Task: estimate the RPBE//rev-vdW-DF2 result for the reaction Ru(Me-amd)2* + O* → Ru(Me-amd)* + CH3NC(CH3)(O)NCH3* on Ru(0001) (Me-amd: N,N'-dimethylacetamidinate) (remark: the saddle is only one stage's, and another may be higher; the barrier may be too low, as DFT didn't follow the whole path; DFT didn't follow the whole path).
Answer: barrier height from the separately adsorbed reactants 1.84 eV

Task: estimate the r2SCAN+rVV10//rev-vdW-DF2 result for the reaction MoO(OH)Br2* + H* → MoOBr2* + H2O* on Mo(111) (remark: the same calculation in rev-vdW-DF2 missed its lab check; the barrier may be far too high, as the path may not begin at the reactant's lowest pose; only an estimate, as no saddle converged; further bonds break past the saddle).
Answer: barrier height from the separately adsorbed reactants 1.36 eV